DFT results

HSE06-D3(BJ)//r²SCAN+rVV10 gives the reaction BH3(g) → BH2* + H* (dissociative adsorption) at the two atoms of one dimer (bare Ge and bare Ge) on clean Si(001)-(2×1) surface (2.36 nm² simulation cell) (remark: r2SCAN+rVV10 missed its lab check on barriers) an E_a (relative to the adsorbed state) of 0.10 eV, a TS energy vs. separated reactants of -1.39 eV and a ΔE‡_rev of 0.12 eV. ωB97X-D3(BJ) predicts that gaseous FeF2(CO)2⁺ (sextet, cation of: dicarbonyldifluoroiron) (remark: a ground state's spin is unsure) has a Hirshfeld charge of the iron atom of 0.75 e, a Hirshfeld charge on each F atom of -0.19 e, a Hirshfeld charge on each CO ligand of 0.31 e, a Hirshfeld ρ_s(Fe) of 4.15, an unpaired spin population on each fluorine from Hirshfeld analysis of 0.34 and a Hirshfeld spin population on each CO ligand of 0.08. DD-r²SCAN predicts that hafnium in an interstitial position in Si (lowest-energy configuration for each charge state) (remark: the spin is unsure) has a ΔV_rel (q = +1, E_F = E_V) of 14.0 Å^3, a relaxation volume in charge state +1 with the Fermi level at the conduction band minimum of 11.3 Å^3, a change in formation energy per unit tensile biaxial strain in the (001) plane for charge state +1 with the Fermi level at the valence band maximum of -109 meV/% and a dE_f/dε (uniaxial stress ∥ [110], tensile ε > 0, q = +1, E_F = E_VBM) of -51 meV/%. HSE06 on r²SCAN geometries gives an O atom (neighbours Ga at 1.89 Å (which has 4 O), Ga at 1.90 Å (3 O), Zn at 2.22 Å (4 O), Zn at 2.32 Å (5 O); 2.78 Å from the defect) at an O vacancy (charge +1; the missing O was bonded to 2 Ga and 1 Zn; nearest metals Ga at 1.8 Å, Zn at 2.2 Å, Ga at 2.3 Å, Zn at 3.1 Å and Ga at 3.1 Å) in amorphous 1:3:6 indium-gallium-zinc oxide (remark: a learned potential made the glass; it may ionize in a larger cell; this form is never the stable one in HSE06) a s-like net spin within the atom's PAW radius of 0.010 electrons and a p-projected spin density integrated over the atomic PAW sphere of 0.063 electrons. HSE06 gives N on O's site in amorphous In-Ga oxide (In:Ga = 3:1) (mean over 3 sites with 1 In + 2 Ga around the replaced O) (remark: a learned potential made the glass; not checked against measurements, and a related check on crystals missed; the sites that gave a value needn't be typical) a ΔE_rxn of O vacancy filling (½N2 reference, charge 0 → -1, E_F = E_C, negative when favored) of 0.55 eV. ωB97X-D3(BJ) predicts that the reactant complex (RC) of HfCl4(g) + Si(OCH3)(OSiH3)3(g) → Hf(OSi(OSiH3)3)Cl3(g) + CH3Cl(g) (singlet; second reactant: a molecular model of a methoxy group; surface modeled: silica) has a distance between the Hf and Cl atoms whose bond is broken in the reaction of 2.42 Å, a Mayer bond order (MBO) of the Hf–Cl bond cleaved during the reaction of 0.95, a distance between the C and O atoms whose bond is broken in the reaction of 1.44 Å, a Mayer bond order (MBO) of the C–O bond cleaved during the reaction of 0.82, a distance between the Hf and O atoms that become bonded in the reaction of 2.29 Å and a Hf-O Mayer bond order (bond formed by the reaction) of 0.32. HISS gives an O vacancy near the interface of amorphous Al2O3 on amorphous InGaZnO4 (1.6 Å into the amorphous InGaZnO4 from interface 2, at a site bonded to 2 In + 2 Zn) (remark: one site in one model; shallow levels aren't counted; includes a wider rearrangement of the stack; a lower structure may be missing) a stable charge state q at E_F = E_V (amorphous InGaZnO4) of 2 e and a q at E_F = E_CBM of amorphous InGaZnO4 of 0.00 e. PBE0-D3(BJ) predicts that gaseous Sr(acac)2 (acac: acetylacetonato) has a dipole moment of 0.01 D, an E_HOMO of -6.33 eV, a calculated HOMO–LUMO gap of 5.25 eV, a zero point energy of 586.7 kJ/mol, a standard entropy S° at 298 K of 584 J/(mol K) and a harmonic vibrational frequency of the most intense IR band of 1651 cm^-1.